{"formula": "Tl3SbO3", "sg": "No. 160", "xc": "PBEsol", "elastic stiffness constant C44 [GPa]": -1.40}
{"formula": "W3Ta2", "sg": "No. 12", "xc": "PBE", "density of states N(E) averaged over approximately E_F ± 0.2 eV [states/eV per atom]": 0.523}